{"formula": "Hf2TaNbGe2", "sg": "#71", "xc": "DFT (r2SCAN)", "average Bader volume of Hf [Å3]": 15.7, "average Bader volume of Ta [Å3]": 17.0, "average Bader volume of Nb [Å3]": 16.0, "average Bader volume of Ge [Å3]": 22.5}
{"formula": "Ta4Cr3", "sg": "#191", "xc": "DFT (r2SCAN)", "average Bader volume of Ta [Å3]": 16.9, "average Bader volume of Cr [Å3]": 13.5}
{"formula": "BiSb3", "sg": "R-3m", "xc": "r2SCAN+rVV10", "average Bader volume of Bi [Å3]": 31.7, "average Bader volume of Sb [Å3]": 32.4}
{"formula": "β-MgCl2", "sg": "#164", "xc": "r2SCAN+rVV10", "average Bader volume of Mg [Å3]": 5.4, "average Bader volume of Cl [Å3]": 30.4}